First-principles data

When InCuTiMg in P4mm, #99 is calculated with r2SCAN, the real relative permittivity (n² − k²) at 633 nm is 5.3 and the Im(ε) at 633 nm is 27. We ran r2SCAN on CdCa3S4 in P4/mmm, #123 and found that its hole effective mass in the ab plane is 0.40 m₀. When Sr2MgPd2 in Fdd2 is calculated with r2SCAN, the bulk resistivity times mean free path along the axis where the product is largest is 29.2 ×10⁻¹⁶ Ω m². When CuLa in Pm-3m, #221 is calculated with r2SCAN, the unscreened intraband plasma energy is 5.53 eV, the lowest volume plasmon energy Ep is 10.96 eV, the −ε1/ε2 at 633 nm is 0.11, the solar absorptivity of the opaque material is 41 %, the visible light transmission (VLT) through a 10 nm film is 28 % and the interband ε2 averaged over 800–2500 nm is 19. When inverse spinel Co2NiO4 in Imma, #74 is calculated with HSE06, the calculated minimum direct band gap is 3.37 eV. We ran r2SCAN+U on Tc2NiAgO8 in C2/m, #12 and found that its formation energy is -1.37 eV per atom. When InZr3Hf4 in Immm, #71 is calculated with r2SCAN, the unscreened intraband plasma energy is 3.01 eV, the smallest principal value of unscreened ħω_p is 2.65 eV, the lowest volume plasmon energy Ep is 16.55 eV, the −ε1/ε2 at 633 nm is 0.15, the solar absorptivity of the opaque material is 39 % and the visible light transmission (VLT) through a 10 nm film is 21 %. We ran r2SCAN+rVV10 on AgSbCl6 in P42/m, #84 and found that its normalized first moment of the occupied Cl 3p projected density of states about the VBM is -2.48 eV. When Ni2BaCs3F9 in P-3m1, #164 is calculated with r2SCAN+U, the net magnetization is 0.00 μB/atom. We ran r2SCAN on Nb6CP2 in C2/m, #12 and found that its formation energy is -0.80 eV per atom. We ran r2SCAN on ThGe2 in Cmmm, #65 and found that its reflectivity (450 nm) is 51 %, its reflectivity (550 nm) is 51 %, its reflectivity (633 nm) is 50 % and its reflectivity (650 nm) is 51 %. When BiSn2Ag in R-3m, #166 is calculated with r2SCAN+rVV10, the number of 6s electrons per bismuth atom in filled states is 1.9, the occupied Bi 6s band centre relative to EF is -10.89 eV, the number of 6p electrons per bismuth atom in filled states is 3.0 and the occupied Bi 6p band centre relative to EF is -3.06 eV. When UY2Li3Se6 in C2/m, #12 is calculated with HSE06, the calculated minimum direct band gap is 1.05 eV. When SrMgAg2In2 in P-3m1 is calculated with r2SCAN, the V/N is 24.9 Å³/atom. We ran r2SCAN on Yb2Co3Ga9 in Cmcm and found that its number of 4s electrons per gallium atom in filled states is 1.0, its occupied Ga 4s band centre relative to EF is -6.58 eV, its number of 4p electrons per gallium atom in filled states is 2.1 and its occupied Ga 4p band centre relative to EF is -3.68 eV. When NaAgCu2Se2 in P-3m1 is calculated with r2SCAN, the mean Bader atomic volume of sodium is 9.5 Å3, the mean Bader atomic volume of silver is 17.9 Å3, the mean Bader atomic volume of copper is 14.4 Å3 and the mean Bader atomic volume of selenium is 28.3 Å3. We ran HSE06 on SnZnSbAs in R3m, #160 and found that its calculated minimum direct band gap is 0.66 eV, its calculated Eg^SOC is 0.24 eV and its calculated min. direct gap (incl. SOC) is 0.49 eV. We ran r2SCAN on GdPtSi in I41md and found that its number of 3p electrons per silicon atom in filled states is 3.0 and its occupied Si 3p band centre relative to EF is -3.11 eV. When MgLa6Si2 in Immm, #71 is calculated with r2SCAN, the N(EF) is 0.81 per eV per atom. We ran r2SCAN+U on NbTiO4 in Cmmm, #65 and found that its bulk modulus B0 is 205 GPa. We ran r2SCAN shifted to the HSE06 gap on dehydrated natrolite (Al2Na2Si3O10) in C2, #5 and found that its static index of refraction (electronic only) is 1.54, its high-frequency dielectric constant ε∞ is 2.36, its RI at 589 nm is 1.55, its birefringence Δn at long wavelengths is 0.005, its birefringence Δn at 589 nm is 0.005 and its constringence is 76. We ran r2SCAN+U on VYSbO6 in Cc, #9 and found that its me* along b is 2.2 m₀ and its electron effective mass along a is 5.1 m₀. When Rb5AsS4Cl2 in Amm2 is calculated with r2SCAN+rVV10, the effective mass of holes in the b direction is 1.9 m₀ and the mh* along c is 3.3 m₀. We ran r2SCAN on Ga2Mg2CaBa in P-3m1, #164 and found that its V/N is 28.1 Å³/atom.